Calculations on RbTlTi2O5 (C2/m) with r2SCAN meta-GGA yield a shear modulus of 26 GPa and a Young's modulus of 69 GPa.
With HSE06 hybrid DFT, we obtain for VAl3O6 (R3) a computed least direct gap of 3.42 eV.
Calculations on the (211) face of CuNb6Te (Pm-3) with r2SCAN meta-GGA yield a surface energy of 1.83 J/m2.
With r2SCAN meta-GGA, we obtain for CoNb4Sc2Na (P4/nmm) a volume of 20.4 Å³/atom.
With r2SCAN meta-GGA, we obtain for interstitial H in InZr4N5 (I4/m) a binding energy of one added H atom of -1.27 eV, a volume that one added H atom takes up of 3.1 Å³ and a change of the cell's net moment with one H atom added of 0.00 μB.
With r2SCAN meta-GGA, we obtain for In6Zr9N13 (P-3m1) a bulk modulus of 118 GPa.
With r²SCAN, against HSE06's band edges, we obtain for P substituting for S (P_{S}) in Cu2BaGeS4 (P3121) a defect's acceptor level, above the valence-band top of 1.07 eV, a defect's deepest level, from the nearer band edge of 1.07 eV and a defect's classical barrier to capture of 1.44 eV.
With r2SCAN meta-GGA, we obtain for the (101) face of ScAsS (P4/nmm) a work function of 5.20 eV.
With r2SCAN meta-GGA, we obtain for Sc2LuP3 (P-3m1) a shear modulus of 70 GPa and a Young's modulus of 170 GPa.
Calculations on Ba4K2SbAsO2 (Cmcm) with r²SCAN+rVV10 yield a density of 4.86 g/cm³ and a cohesive energy of 3.96 eV/atom.
Calculations on a He interstitial (He_{i}) in AuNb4C3 (P63/mmc) with r2SCAN meta-GGA yield a binding energy of one added He atom of -2.42 eV, a volume that one added He atom takes up of 8.3 Å³ and a change of the cell's net moment with one He atom added of 0.00 μB.
With r2SCAN meta-GGA, we obtain for CsTi3O6 (C2/m) (remark: the magnetic order is undecided) a largest atomic moment of 0.27 μB.
Calculations on the (118) face of Al2Ni8Si (I4/mmm) (no spin) with r2SCAN meta-GGA yield a surface energy of 2.23 J/m2.
Calculations on Ga6IrLi2As7 (C2) with HSE06 hybrid DFT yield a computed band gap of 0.00 eV.
With r2SCAN meta-GGA, we obtain for Zr5Sc2GeSe14 (P-1) a computed band gap of 0.93 eV.
Calculations on the (210) face of half-Heusler GaPtTa with r2SCAN meta-GGA yield an adsorption energy of whole CH4 in r2SCAN of -0.34 eV.
Calculations on the (011) surface of Cs24Sn7As2Te23 (P1) with r2SCAN meta-GGA (remark: perhaps lowered by a distortion) yield a surface energy of 0.22 J/m2.
With DD-RSH-CAM with spin-orbit coupling, we obtain for ordered Ge0.25Si0.75C (I-42m) a computed band gap of 2.51 eV.
Calculations on the (012) face of AgCs2Cl3 (Pnma) (against: InP) with band alignment (HSE06, as a correction to r²SCAN+rVV10) (remark: about 0.5 eV more on a face of like energy) yield a barrier for holes from InP by HSE06 at the most stable face of 0.79 eV and a limiting barrier from InP by HSE06 of 0.79 eV.
With QSGW with the vertex, we obtain for GaHgS2Cl (Cmc21) a band gap by QSGW with the vertex of 2.72 eV and a least direct gap by QSGW with the vertex of 2.72 eV.
With r2SCAN meta-GGA, we obtain for the (10-10) face of ThCa2O3 (P63/mmc) a surface energy of 1.03 J/m2.
With r²SCAN+rVV10, we obtain for NdScSi (I4/mmm) (remark: 4f moments left out) a largest atomic moment of 0.25 μB, a magnetisation of 0.16 T, a size of the spin polarisation at Fermi level of 43 % and a lead of parallel spins over the best other order of 13 meV per magnetic atom.
Calculations on CoBa2SbO6 (C2/m) with r²SCAN+U yield a bulk modulus of 119 GPa.
With HSE06 hybrid DFT, we obtain for Cs3SiF7 (P4/mbm) a computed least direct gap of 8.06 eV.
With r²SCAN+D4, we obtain for As2Se2S (C2/m) a density of 4.79 g/cm³ and an energy above competing phases of 28 meV/atom.
With r2SCAN meta-GGA, we obtain for CoThGe2 (Immm) a formation energy of -0.59 eV/atom.
Calculations on lithium niobate-type TiMgO3 with r2SCAN meta-GGA yield a density of 3.92 g/cm³, an energy above competing phases of 21 meV/atom and a cohesive energy of 6.20 eV/atom. In the lab, TiMgO3 (hexagonal, R-3) shows a density of 3.85 g/cm³ (298 K).
With HSEsol, we obtain for Ca5Ag12ZnTe12 (P-31m) a computed band gap with spin-orbit coupling of 0.43 eV, a density of 6.59 g/cm³ and an energy above competing phases of 32 meV/atom.
Calculations on PaAlPb2O6 (R3) with HSE06 hybrid DFT yield a computed band gap of 3.36 eV.
With PBE0, we obtain for Cs2AcF5 (Cmcm) a volume of 22.5 Å³/atom.
With r2SCAN meta-GGA, we obtain for the (001) face of Hf12N13 (I4/m) a surface energy of 1.66 J/m2.
With r2SCAN meta-GGA, we obtain for Mo6Ti30Rb2N39 (P-31m) a surface energy of the lowest termination of the easiest face of 0.11 J/m² and a work function of the lowest termination of the easiest face of 2.17 eV.